Simulation summary

interstitial oxygen close to the interface of SiO₂ with the (11-20) face of 4H-SiC (0.8 Å into the amorphous SiO2 from interface 1, bonded to 2 Si at charge +1, bonded to 2 Si at charge -2) was studied in TASK (remark: one site in one model; its rebonding leaves an atom further out short of a bond; the defect moves or rebonds away from this site; a charge may be bound only by the small cell; its depth differs with its charge; the same calculation in HSE06 missed its lab check), where its effective Hubbard correlation energy U of the defect at charge 0 equals -0.08 eV. Within r2SCAN, interstitial-type H defect near the interface of an orthorhombic HfO₂(100) layer on non-crystalline Al₂O₃ (3.5 Å into the amorphous Al2O3 from interface 1, bonded to 1 O at charge +1, bonded to 2 Al at charge -1) (remark: one site in one model; its depth differs with its charge; the same calculation in HSE06 missed its lab check) is found to have an effective Hubbard correlation energy U of the defect at charge 0 of -3.12 eV.